Calculated properties

- Si0.5Ge0.5(100)-(2×1), with one H on each dimer atom, then modified (added HCl: 1.6 per nm²), recoil ejection of Cl from the surface, kick along the outward normal to the Cl atom, which has 1 Cl-Si bond to the surface and is outermost, 1.22 nm² cell at 0 K: r²SCAN molecular dynamics (remark: not checked against measurements) E$_{th}$ for recoil ejection 4.83 eV, ratio of threshold recoil energy to frozen-atom removal energy 1.17
- elementary step CH$_{3}$C(CH$_{3}$)O* + * → CH$_{3}$CCH$_{3}$* + O* on Al$_{3}$Ti(110) with Al termination: harmonic transition-state theory on r²SCAN+rVV10//rev-vdW-DF2 (remark: the same calculation in rev-vdW-DF2 missed its lab check on barriers) log10 k$_{fwd}$ (s⁻¹) at 200 °C 11.8, log10 k$_{fwd}$ (s⁻¹) at 300 °C 12.2, log10 k$_{fwd}$ (s⁻¹) at 400 °C 12.4, log10 of the reverse reaction rate per site in s⁻¹ at unit coverages and 300 °C 1.0, reactive sticking coefficient at 300 °C (log10) 0.0
- β-N$_{4}$Si$_{3}$ in P6$_{3}$/m, H$_\text{i}$ defect, spin state with total moment 0 μB for defect charge +1 and 1 μB for defect charge 0, metastable form of the defect at charge 0: DD-r²SCAN (remark: one charge is never the lowest (negative U); from an extrapolated curve; such values missed their lab check) E(q = 0, R$_{eq}$ of q = +1) − E(q = 0, R$_{eq}$ of q = 0) 1.20 eV, S (q = 0, from the q = +1 geometry) 20
- N_O in amorphous In-Ga-Zn-O (In:Ga:Zn = 3:1:1), in place of an O atom that was bonded to four In atoms at 2.12, 2.24, 2.34 and 2.37 Å: r2SCAN (remark: a learned potential made the glass; not checked against measurements, and a related check on crystals missed; the RPA puts such levels lower in energy; one site in one model; includes a lasting rearrangement of the glass) charge-state transition level (+/−) under the CBM 0.27 eV
- Si, v$_\text{Si}$–B$_\text{Si}$ center, lowest-energy structure taken separately for each charge: DD-r²SCAN relaxation volume ΔV$_{rel}$ of the 0 charge state -21.6 Å3, lower bound over defect orientations of the formation energy change per unit tensile biaxial strain in the (001) plane, defect charge 0 126 meV/%, (dE_f/dε_∥)_max over orientations, (001) biaxial strain, tension positive, q = 0 254 meV/%, strain sensitivity of the defect formation energy under [110] uniaxial tensile stress, signed minimum over orientations (q = 0) 21 meV/%, maximum ∂E$_{form}$/∂ε over orientations, uniaxial tension along [110] with lateral relaxation, charge state 0 217 meV/%
- wurtzite AlN with Mg on 4.17% of the cation sites and Hf on 4.17% of the cation sites, stress-free, one quasi-random Al44Mg2Hf2N48 cell, single domain: PBEsol (remark: not checked against measurements) piezoelectric constant e$_{33}$ 1.78 C/m², piezoelectric constant e$_{31}$ -0.66 C/m², piezoelectric constant e$_{15}$ -0.34 C/m², e31,f piezoelectric coefficient of a substrate-clamped film -1.30 C/m²
- Al(acac)(CH3)2 adsorbed on Rh(111), acac: acetylacetonate: rev-vdW-DF2 (remark: a bond is so stretched that an adsorbate may be little more than its pieces; some starts fell apart, so it may be short-lived) adsorption-induced change in zero-point energy -0.05 eV, net adsorbate charge (Bader partitioning of the electron density) 0.03 e, ΔΦ upon adsorption (1 adsorbate per 1.57 nm²) -0.74 eV, wavenumber of the stiffest harmonic adsorbate mode 3036 cm-1
- Cl* on Al/Ir-terminated IrAl(110): optB88-vdW//rev-vdW-DF2 (remark: the same calculation in rev-vdW-DF2 missed its lab check) adsorption energy E$_{ads}$ (negative = bound) -3.26 eV, formation energy with HCl(g) and H$_{2}$(g) as reference states -1.05 eV
- amorphous HfO$_{2}$ surface with an OH density of 6.7 nm⁻², reaction [C4H9S]* + HfCp2Me2 → Me* + [C4H9S]Hf(C5H5)2Me (HfCp2Me2 = bis(cyclopentadienyl)dimethylhafnium) at a full inhibitor layer of butanethiol (bound by BuSH + OH* → C4H9S* + H2O; 3.3 per nm²), less one molecule per cell,, 1.19 nm² supercell: optB88-vdW//r²SCAN+rVV10 (remark: not checked against measurements; an unconfirmed saddle; one patch of a glass that a learned potential made) ΔE‡ relative to the separated reactants 0.22 eV, activation energy E$_{a}$ referenced to the adsorbed state 1.26 eV
- elementary step CO$_{2}$* + * → CO* + O* on RuAl(100) with Al termination: harmonic transition-state theory on optB88-vdW//rev-vdW-DF2 (remark: the same calculation in rev-vdW-DF2 missed its lab check on barriers) log10 k$_{fwd}$ (s⁻¹) at 200 °C 4.8, log10 k$_{fwd}$ (s⁻¹) at 300 °C 6.3, log10 k$_{fwd}$ (s⁻¹) at 400 °C 7.4, log10 of the reverse reaction rate per site in s⁻¹ at unit coverages and 300 °C 6.4, reactive sticking coefficient at 300 °C (log10) 0.0
- initially bare α-quartz SiO2(0001), closed by siloxane bridges, after replacing 0.7 O per nm² by 2 F each, 1.44 nm² cell: HSE06//r²SCAN+rVV10 valence band maximum of the slab's upper half relative to vacuum -9.91 eV, E$_{LUMO}$ − E$_{vac}$ for the upper half of the slab -1.44 eV
- the reaction MoO2Br2* → MoO2Br* + Br* on Mo(110) precovered with 23.2 B per nm², 1.12 nm² cell: rev-vdW-DF2 (remark: this method missed its lab check on clean surfaces' barriers) reaction barrier measured from the adsorbed reactant 0.23 eV, transition-state energy relative to the gas-phase reactant -0.29 eV
- decomposition of surface-bound Co(CH$_{2}$CHCH$_{2}$) to Co* and CH$_{2}$CHCH$_{2}$* on Al/Co-terminated CoAl (110): optB88-vdW//rev-vdW-DF2 (remark: this method puts whole depositions too far uphill; the program warned about an electronic state) surface reaction energy ΔE, each adsorbate in its own cell 0.06 eV
- gaseous TaF5(NMe3), name: pentafluoro(trimethylamine)tantalum: r²SCAN-D4//ωB97X-D3(BJ) (remark: not checked against measurements) VIE 10.89 eV, adiabatic IE to a weakly bound cationic complex of fragments 8.55 eV, adiabatic electron affinity (AEA) 0.22 eV, VDE (anion) 0.93 eV
- low-density a-InGaZnO$_{4}$ (ρ = 4.75 g/cm³), O atom (bonded to 2 In and 1 Ga; 3.31 Å from the defect) at interstitial H (charge -1; as a hydroxyl; nearest metals In at 2.6 Å, Zn at 2.7 Å, In at 2.7 Å, Ga at 3.0 Å and Ga at 3.1 Å): r2SCAN (remark: not checked against measurements; a learned potential made the glass; metals trap two of the electrons, and in HSE06 such forms are almost never as stable as charge +1; without the cell's charged background, about 0.2 eV higher per unit of positive charge; with the core hole its sign may differ) initial-state contribution to the O 1s binding energy shift from the average over O atoms in the defect-free film -0.07 eV, initial-state O 1s core-level binding energy shift relative to the same atom in the defect-free structure -0.24 eV
- unsupported (110) nanosheet comprising 6 cationic layers of t-ZrO$_{2}$ (P42/nmc), Miller indices based on a 3.6 × 3.6 × 5.2 Å unit cell, each surface carrying 2 extra O in peroxide form per 26 Å² cell: r²SCAN+rVV10 (remark: not checked against measurements) cation Bader charge averaged over cation layer 1 on both sides (layer 1 = outermost) 2.66 e, cation Bader charge averaged over cation layer 2 on both sides (layer 1 = outermost) 2.68 e, cation Bader charge averaged over cation layer 3 on both sides (layer 1 = outermost) 2.69 e
- amorphous 2:1:1 indium-gallium-zinc oxide, O atom (bonded to 2 In and 1 Ga; 2.77 Å from the defect) at interstitial H (charge -1; as a hydroxyl; nearest metals Ga at 2.4 Å, Zn at 2.5 Å, In at 2.6 Å, Zn at 2.7 Å and Ga at 3.1 Å): LAK on r²SCAN geometries (remark: such values missed their lab check; a learned potential made the glass; metals trap two of the electrons, and in HSE06 such forms are almost never as stable as charge +1; includes a lasting rearrangement of the glass) ¹⁷O quadrupolar coupling constant C_Q 4.27 MHz
- bulk InAs (F-43m) in which 3.12% of the indium sites are occupied by germanium (impurity density 5.6×10²⁰ cm⁻³), neutral dopants in a periodic supercell, undoped r2SCAN+rVV10 lattice parameters: r2SCAN (remark: not checked against measurements; rough, as the carriers share unlike valleys) average linear lattice expansion if the cell were free to relax -0.049 %, doping-induced linear strain coefficient β (ε = βN) -0.89 Å3, computed band gap change due to dopant-induced lattice strain alone 0.008 eV
- the gas-phase dissociation MoO2Cl(OMe) → MoOCl(OMe) + O: r²SCAN-D4//ωB97X-D3(BJ) (remark: not checked against measurements) bond dissociation energy at 0 K 6.64 eV
- S in place of one Ni atom in the top plane of the ferromagnetic Ni(111) surface: r²SCAN+rVV10 on rescaled rev-vdW-DF2 geometries (remark: the same calculation in rev-vdW-DF2 missed its lab check on pure metals) substitutional incorporation energy of S from H$_{2}$S gas, with H$_{2}$ released and the displaced Ni placed in ferromagnetic solid Ni -1.07 eV, E$_{seg}$ (vs. equivalent site 4.0 Å deep, negative when this site is preferred) -1.61 eV
- 2H-MoS2 in P63/mmc, Sb on Mo's site: HSE06 (remark: this method missed its lab check) charge-state transition level (0/−) referenced to the VBM 0.22 eV, charge-state transition level (0/−) under the CBM 1.23 eV
- GaN (wurtzite), Mg content 8.33% and Hf content 8.33% of cation sites, (0001) film, biaxial strain ε = 0%, one Ga$_{40}$Mg$_{4}$Hf$_{4}$N$_{48}$ quasirandom cell, no domain walls: LDA (remark: the same calculation in r2SCAN+rVV10 missed its lab check) clamped-film piezoelectric coefficient d$_{33}$,f along the film normal 3.99 pm/V
- MgO(100)-supported Ir_3 cluster (bare support), before reaction with the surface: rev-vdW-DF2 (remark: the same calculation in r2SCAN+rVV10 missed its lab check) energy of the heaped or upright form less the flat-lying form -0.52 eV
- 4H-CSi, Pb$_\text{Si}$ defect, 4H polytype, Si(h) site, q = 0, defect concentration 1×10²⁰ cm⁻³: HSE06 (partly with r²SCAN force constants) + T-matrix and Boltzmann transport (remark: the same calculation in r2SCAN missed its lab check; from a small supercell, whose images affect the defect strongly) mean defect scattering rate of 2 THz phonons 6.9 ns⁻¹, mean defect scattering rate of 3 THz phonons 290 ns⁻¹, mean defect scattering rate of 4 THz phonons 410 ns⁻¹, mean defect scattering rate of 6 THz phonons 71 ns⁻¹, mean defect scattering rate of 8 THz phonons 61 ns⁻¹, mean defect scattering rate of 12 THz phonons 74 ns⁻¹
- cubic BP, Sn$_\text{B}$ defect, charge +1, defect conc. 1E20 cm-3, w/o free-carrier scattering: PBEsol (partly with r²SCAN force constants) + T-matrix and Boltzmann transport (remark: the same calculation in r2SCAN missed its lab check on dopants that give free carriers; from a small supercell, whose images affect the defect strongly) mean defect scattering rate of 1.5 THz phonons 0.71 ns⁻¹, mean defect scattering rate of 2 THz phonons 3.3 ns⁻¹, mean defect scattering rate of 3 THz phonons 130 ns⁻¹, mean defect scattering rate of 4 THz phonons 250 ns⁻¹, mean defect scattering rate of 6 THz phonons 60 ns⁻¹, mean defect scattering rate of 8 THz phonons 100 ns⁻¹
- a free-standing (100) film of 6 cation layers cut from β (C2/m) Ga2O3, indexed on a 12.2 × 3.0 × 5.8 Å cell, 2×1 cell, with 1 × (3 O replaced by 2 N) on each face per 35 Å² cell: r²SCAN+rVV10 (remark: the same calculation in HSE06 missed its lab check; the k-mesh can miss a band edge) depth of the bulk valence band maximum below the average of the two surface vacuum levels 8.08 eV
- one Bi atom on free-standing monolayer 1H-WS2 with two neighbouring S vacancies in the upper face, where it lands from above: r²SCAN+rVV10 Q$_{B}$(Bi) 0.24 e, site-projected moment of Bi (Hirshfeld scheme) 0.23 μ_B, total magnetization 1 μ_B, shortest Bi–W interatomic distance 2.83 angstrom
- reaction Pt(CH3)3(Cp)* → Pt(cyclo[CCHCHCHCH])(CH3)3* + H* on Si-terminated PtSi(011) (axes b < a < c): RPBE//rev-vdW-DF2 (remark: the reactant is unbound in this method, so this means little) reaction barrier measured from the adsorbed reactant 0.96 eV
- the gas-phase dissociative ionization e⁻ + ZrCl3(OSiMe3) → ZrCl3 + OSiMe3⁺ (rearranged) + 2 e⁻: r²SCAN-D4//ωB97X-D3(BJ) (remark: not checked against measurements) thermodynamic threshold energy at 0 K 11.78 eV
- gaseous SbMe2(SMe): PBE0-D3(BJ) Sb-L bond length (L bound through C) 2.150 angstrom, Sb-L bond length (L bound through S) 2.423 angstrom, intrinsic atomic orbital (IAO) charge of the central Sb atom 0.72 e, atoms-in-molecules (AIM) charge of the central Sb atom 1.10 e
- non-crystalline SiO$_{2}$ with 1 mol of OH per 6 mol of Si (simulation cell Si$_{36}$O$_{75}$H$_{6}$), reaction Si-O + NH3 → Si-NH2 + H-O of one molecule with one Si-O bond, for one representative 1.62 Å Si–O bond, attacked Si coordinated by 4 O, leaving O by 2 Si, Si–O–Si angle 137°: PBE0-D3(BJ) on r²SCAN+rVV10 geometries (remark: the same calculation in r2SCAN+rVV10 missed its lab check on reaction energies; the glass is a bond-switching model) ΔE$_{r}$ with respect to the isolated gas molecule and the empty glass host (exothermic if < 0) 0.64 eV
- the aqueous cleavage of the Ge-Si bond of GeH(GeH3)(SiH3)-SiH3 (a cluster model of SiGe) by water, 3 further explicit waters, in pure water, direct path with no adduct: PBE0-D3(BJ)/SMD//B3LYP-D4 (remark: this method missed its lab check; ωB97M-V's barriers for Ge and SiGe are far above those from measured etch rates) effective activation Gibbs energy at 25 °C (maximum rise above the lowest preceding minimum, reactants included) 197.9 kJ mol⁻¹, decadic logarithm of the Eyring–Polanyi rate per bond in s⁻¹ at 25 °C in neat water -21.9